Simulation summary

| Formula | Symmetry | Method | Result |
|---|---|---|---|
| monoclinic V2MnSe4 | C2/m | r2SCAN | Mn root mean square displacement (1D RMSD) at 0 K 0.050 Å; V root mean square displacement (1D RMSD) at 0 K 0.043 Å; Se root mean square displacement (1D RMSD) at 0 K 0.040 Å |
| MgMnGa4Se8 | C2 | r2SCAN+rVV10 | Mg root mean square displacement (1D RMSD) at 0 K 0.060 Å; Mn root mean square displacement (1D RMSD) at 0 K 0.051 Å; Ga root mean square displacement (1D RMSD) at 0 K 0.045 Å; Se root mean square displacement (1D RMSD) at 0 K 0.045 Å |